(0001)-oriented 4H hexagonal Ag surface, 7.1-Å-thick slab
functional: MS2
work function Φ: 4.49 eV
observed: Ag (Fm-3m): work function = 4.52 eV

(1 1 0)-oriented half-Heusler AsMnNi surface, 6.0-Å-thick slab
functional: PBE
work function Φ: 4.45 eV

CMo, (11-20) film, ca. 7 Å thick, outermost carbon exchanged for silicon
functional: LDA
work function Φ: 4.97 eV

(11-20)-oriented Hg2Pr surface (space group P6/mmm), 5.1-Å-thick slab
functional: PBE
remark: not the ground state
work function Φ: 3.64 eV

(10-10)-oriented hexagonal Na3Sb surface, 9.2-Å-thick slab
functional: RPBE
work function Φ: 3.06 eV

(1 1 0)-oriented CSi2 surface (space group Imma), 11.3-Å-thick slab
functional: PBE
work function Φ: 4.63 eV

(1 1 0)-oriented B2 MoW surface, 13.3-Å-thick slab
functional: LDA
work function Φ: 5.11 eV

(1 1 1)-oriented GdTl3 surface (space group Pm-3m), 5.5-Å-thick slab
functional: PBE
work function Φ: 3.44 eV

(11-20)-oriented rhombohedral Bi surface, 11.5-Å-thick slab
functional: WC
work function Φ: 4.14 eV
observed: Bi (A7, R-3m): work function = 4.28 eV (thermionic)

ThCd3, (0001) film, about 10 Å thick, with Hg for the outermost Cd
functional: r2SCAN+SOC
work function Φ: 3.56 eV

(1 0 1)-oriented As2Fe2K surface (space group I4/mmm), 3.6-Å-thick slab
functional: PBEsol
work function Φ: 4.34 eV

(0 0 1)-oriented C49 Si2Zr surface, 7.3-Å-thick slab
functional: PBE
work function Φ: 4.35 eV
observed: Si2Zr (Cmcm): work function = 3.8 eV (298 K)

WGeSi (space group I4mm), (100) surface, 8.1 Å film
functional: LDA
work function Φ: 5.09 eV

(0 1 0)-oriented MoNbW surface (space group Fmm2), 9.0-Å-thick slab
functional: r2SCAN
work function Φ: 4.58 eV

TiNbC2 (space group R-3m), (10-10) surface, 5.4 Å film
functional: PBE
work function Φ: 4.01 eV

IrRu2, (0001) film, approximately 13 Å thick, {111} in cubic notation
functional: PW91
work function Φ: 5.19 eV